## monoclinic indium vanadate (InVO4) (C2/m)
r2SCAN+SOC results
SOC-induced valence-band spin splitting: 0.00 meV
valence-band spin-splitting coefficient α: 0.00 eV Å
spin-orbit-induced spin splitting in the conduction band: 0.00 meV
spin-splitting strength α in the conduction band: 0.00 eV Å

## AcGaO3 (Pm-3m)
r2SCAN meta-GGA results
ΔE_hull: 0.0 meV/atom
crystal binding energy relative to isolated atoms: 5.94 eV atom⁻¹
mass density: 9.33 g/cm3
ΔE_f with SOC: -2.957 eV atom⁻¹

## monoclinic SrGaTaO5 (C2/c)
r2SCAN meta-GGA results
energy spacing of the two uppermost valence bands: 0.08 eV

## tetragonal Rh2PdInB (P4/mmm)
r2SCAN meta-GGA results
ρλ along the worst axis: 60.8 ×10⁻¹⁶ Ω m²

## trigonal TlCaSbI6 (P312)
r2SCAN+rVV10 results
5p-projected electron count per I site in the occupied bands: 5.4
occupied I 5p band center relative to the valence band maximum: -1.71 eV

## orthorhombic SmPtGe2 (Immm)
r2SCAN meta-GGA results
average interband contribution to Im(ε) in the 800–2500 nm range: 23

## monoclinic Cu6Zn3Sn3Se4S8 (Cm)
r2SCAN meta-GGA results
pressure derivative of the band gap: 35.9 meV/GPa
theoretical hydrostatic deformation potential of the gap (dE_g/dlnV): -2.60 eV
theoretical logarithmic volume derivative of the minimum direct bandgap: -2.60 eV
bulk modulus (K): 72.6 GPa

## orthorhombic WNiRh (Imm2)
r2SCAN meta-GGA results
interband ε_2 at 0.5 eV: 34
interband ε_2 at 0.75 eV: 39
interband ε_2 at 1 eV: 40
interband ε_2 at 1.25 eV: 35
interband ε_2 at 1.5 eV: 31
interband ε_2 at 2 eV: 39